Computed values

Compound  Symmetry  Functional  Result
YZrIr  Pnma  DFT (r2SCAN)  elastic constant (C44) 40.2 GPa; elastic constant (C55) 22.2 GPa; elastic constant (C66) 32.2 GPa
Ba2RhO3F  P4/nmm  DFT (r2SCAN)  elastic constant (C11) 216 GPa; elastic constant (C12) 49.2 GPa; elastic constant (C13) 63.0 GPa; elastic constant (C33) 120 GPa; elastic constant (C44) 28.8 GPa; elastic constant (C66) 49.3 GPa
La6SbAs3S2  #12  r2SCAN+rVV10  elastic constant (C44) 72.1 GPa; elastic constant (C55) 35.4 GPa; elastic constant (C66) 30.7 GPa; elastic constant (C15) 19.7 GPa; elastic constant (C25) -9.9 GPa; elastic constant (C35) -8.5 GPa
HfTi2Ni2Pd2As4  #6  DFT (r2SCAN)  elastic constant (C11) 197 GPa; elastic constant (C12) 108 GPa; elastic constant (C13) 95.2 GPa; elastic constant (C22) 218 GPa; elastic constant (C23) 114 GPa; elastic constant (C33) 258 GPa
Mg11Ir2  #217  DFT (r2SCAN)  elastic constant (C11) 118 GPa; elastic constant (C12) 34.7 GPa; elastic constant (C44) 32.1 GPa
C2H4O6P2Sn2  P21/c  r2SCAN+rVV10  elastic constant (C11) 67.3 GPa; elastic constant (C12) 14.3 GPa; elastic constant (C13) 20.5 GPa; elastic constant (C22) 57.7 GPa; elastic constant (C23) 10.2 GPa; elastic constant (C33) 33.2 GPa
Nb2FeRuAs2  Pm  DFT (r2SCAN)  elastic constant (C11) 314 GPa; elastic constant (C12) 143 GPa; elastic constant (C13) 139 GPa; elastic constant (C22) 309 GPa; elastic constant (C23) 139 GPa; elastic constant (C33) 320 GPa
Nb3W2Mo2  P-1  DFT (r2SCAN)  elastic constant (C11) 320 GPa; elastic constant (C12) 197 GPa; elastic constant (C13) 199 GPa; elastic constant (C22) 364 GPa; elastic constant (C23) 168 GPa; elastic constant (C33) 359 GPa
Zr3Ti3Ge2P  P-62m  DFT (r2SCAN)  elastic constant (C11) 272 GPa; elastic constant (C12) 77.4 GPa; elastic constant (C13) 99.8 GPa; elastic constant (C33) 218 GPa; elastic constant (C44) 110 GPa
Co2TeO3  #15  r2SCAN+U  elastic constant (C46) -12.3 GPa
SbSBr  #62  r2SCAN+rVV10  elastic constant (C44) 17.8 GPa; elastic constant (C55) 14.5 GPa; elastic constant (C66) 8.8 GPa
SrCuAs2O7  #14  DFT (r2SCAN)  elastic constant (C44) 32.1 GPa; elastic constant (C55) 41.3 GPa; elastic constant (C66) 36.9 GPa; elastic constant (C15) -13.7 GPa; elastic constant (C25) -8.0 GPa; elastic constant (C35) -4.9 GPa
LiNbO3-type MgTiO3  R3c  DFT (r2SCAN)  elastic constant (C11) 333 GPa; elastic constant (C12) 129 GPa; elastic constant (C13) 97.0 GPa; elastic constant (C33) 280 GPa; elastic constant (C44) 77.6 GPa; elastic constant (C14) 21.5 GPa
BaMg5Ge2  #71  DFT (r2SCAN)  elastic constant (C44) 29.1 GPa; elastic constant (C55) 45.8 GPa; elastic constant (C66) 35.0 GPa
CuMn2Ti3(PO4)6  #1  r2SCAN+U  elastic constant (C45) -5.4 GPa; elastic constant (C46) -9.0 GPa; elastic constant (C56) -4.5 GPa
TiFeCoSi  #216  DFT (r2SCAN)  elastic constant (C11) 360 GPa; elastic constant (C12) 135 GPa; elastic constant (C44) 139 GPa
Ta4W2Mo3  #164  DFT (r2SCAN)  elastic constant (C11) 362 GPa; elastic constant (C12) 196 GPa; elastic constant (C13) 192 GPa; elastic constant (C33) 375 GPa; elastic constant (C44) 110 GPa; elastic constant (C14) 23.9 GPa
AgNbS3  #63  DFT (r2SCAN)  elastic constant (C11) 177 GPa; elastic constant (C12) 39.4 GPa; elastic constant (C13) 48.2 GPa; elastic constant (C22) 110 GPa; elastic constant (C23) 72.7 GPa; elastic constant (C33) 232 GPa
LaCoRuP2  I-4m2  DFT (r2SCAN)  elastic constant (C11) 276 GPa; elastic constant (C12) 98.3 GPa; elastic constant (C13) 86.0 GPa; elastic constant (C33) 154 GPa; elastic constant (C44) 47.9 GPa; elastic constant (C66) 121 GPa
Zr4AuZn  P4/mmm  DFT (r2SCAN)  elastic constant (C11) 171 GPa; elastic constant (C12) 73.9 GPa; elastic constant (C13) 99.5 GPa; elastic constant (C33) 135 GPa; elastic constant (C44) 72.6 GPa; elastic constant (C66) 39.9 GPa
MgNiAl4  #51  DFT (r2SCAN)  elastic constant (C11) 180 GPa; elastic constant (C12) 56.4 GPa; elastic constant (C13) 46.8 GPa; elastic constant (C22) 158 GPa; elastic constant (C23) 63.9 GPa; elastic constant (C33) 163 GPa
Sr6Y2Al4O15  #5  DFT (r2SCAN)  elastic constant (C11) 171 GPa; elastic constant (C12) 49.9 GPa; elastic constant (C13) 80.7 GPa; elastic constant (C22) 169 GPa; elastic constant (C23) 63.2 GPa; elastic constant (C33) 211 GPa
La2CuPtO6  C2/m  DFT (r2SCAN)  elastic constant (C11) 191 GPa; elastic constant (C12) 107 GPa; elastic constant (C13) 131 GPa; elastic constant (C22) 264 GPa; elastic constant (C23) 147 GPa; elastic constant (C33) 240 GPa
Sc8CTe4Se3  R-3m  DFT (r2SCAN)  elastic constant (C11) 147 GPa; elastic constant (C12) 39.7 GPa; elastic constant (C13) 51.8 GPa; elastic constant (C33) 144 GPa; elastic constant (C44) 56.4 GPa; elastic constant (C14) -12.3 GPa